First-principles data

| Crystal | Case | Theory | Remark | Result |
|---|---|---|---|---|
| In-Ga-O in the amorphous phase (In:Ga at. ratio 3:1) | Ga atom (bonded to 4 O; 3.51 Å from the defect) at an O vacancy (charge +2; the missing O was bonded to 3 In; nearest metals In at 2.3 Å, In at 2.5 Å, In at 2.6 Å, In at 2.6 Å and Ga at 3.5 Å) | DFT (r2SCAN) | such values missed their lab check; a learned potential made the glass | quadrupole coupling C_Q of ⁷¹Ga -17.6 MHz; field-gradient asymmetry η 0.62 |
| amorphous InGaZnO4 (cooled at 270 K/ps) | Ga atom (bonded to 4 O at 1.83 to 1.87 Å), defect-free, quenched sample 5 | r²SCAN with semicore states | such values missed their lab check; a learned potential made the glass | quadrupole coupling C_Q of ⁷¹Ga -14.0 MHz |